Calculations on Pd2CaSrO6 (Amm2, No. 38) with r²SCAN yield a formation energy of -1.68 eV per atom. With HSE, we obtain for AuAgCu4Y6 (I4/mmm, No. 139) a formation energy of -0.38 eV per atom. With GGA-PBEsol, we obtain for Rb2AgRhCl6 (P-3m1) a formation energy of -1.21 eV per atom. With TM, we obtain for Y4S3O4 (Amm2, No. 38) (remark: doubtful: it includes the strain energy of another functional's geometry) a formation energy of -3.03 eV per atom. Calculations on CsBrF6 (R-3m, No. 166) with r²SCAN yield a formation energy of -1.62 eV per atom. Calculations on GaIn2PSb2 (P3m1, No. 156) with MACE-MPA-0 (machine-learned potential) yield a formation energy of -0.14 eV per atom. Calculations on Mg12Zn2In3Ga (P-6) with GGA-PBEsol yield a formation energy of -0.10 eV per atom. With LDA, we obtain for AuBa2O4 (I4/mmm, No. 139) (remark: doubtful: it includes the strain energy of another functional's geometry) a formation energy of -1.88 eV per atom.